DFT results

According to DFT (PBEsol), a neutral Cl-on-N antisite in RbNiC2N2Cl in I4/mmm (28-atom cell, from the pure elements) (remark: doubtful) has a defect formation enthalpy ΔH<sub>f</sub> of 4.74 eV. According to DFT-LDA, Li<sub>i</sub><sup>0</sup> in ordered Si<sub>0.5</sub>Ge<sub>0.5</sub> in Pmmn (in the germanium-rich limit, using a cell of 32 atoms) (remark: doubtful: it includes the strain energy of another functional's geometry) has a defect formation enthalpy ΔH<sub>f</sub> of -0.08 eV.